{"formula": "Gd1 N1 Sn1", "sg": "No. 129", "case": "at 1 GPa", "xc": "HSE06", "theoretical band-gap energy [eV]": 0.00}